{"formula": "ScAgO3", "sg": "P6_3cm", "case": "under an applied pressure of 4 GPa", "xc": "DFT-PBE", "atomic volume [Å3/atom]": 12.3}